1. AlTi2C (No. 194), sodium dopant on a titanium site: r2SCAN (remark: a structure wasn't relaxed in its final electronic state) Na Bader charge 0.76 e, μ(Na) 0 Bohr magnetons, trace of the relaxation volume tensor 8.2 Å^3, closest Na-C contact 2.41 Å, closest Na-Al contact 2.88 Å, closest Na-Ti contact 3.09 Å
2. IrSi (Pnma), Na migration by the vacancy mechanism, on Si's site, paired with a vacancy of Si, axes b < a < c: r2SCAN QB(Na, TS) from Bader charge analysis 0.75 e, local magnetic moment on Na in the transition state 0 Bohr magnetons, defect relaxation volume in the saddle-point configuration 4.9 Å^3, nearest sodium-silicon distance at the transition state 2.51 Å, nearest sodium-iridium distance at the transition state 2.52 Å
3. CdSe (No. 186), sodium interstitial at the I2 intrinsic stacking fault on the (0001) plane, in the q = +1 charge state: r2SCAN (VASP) net atomic charge of Na from Bader analysis, lowest-energy site in the fault 0.8 e, closest sodium–cadmium contact at the energetically preferred site inside the fault 2.949 Å, net atomic charge of Na from Bader analysis, far from the fault 0.8 e, smallest sodium–selenium separation well away from the fault 2.894 Å
4. TiTaN2 (I41/amd), added Na atom, an ordered alloy, having taken the site of one Ti, which it pushed off: r2SCAN Na Bader charge 0.82 e, μ(Na) 0 Bohr magnetons, trace of the relaxation volume tensor 24.0 Å^3, closest Na-N contact 2.22 Å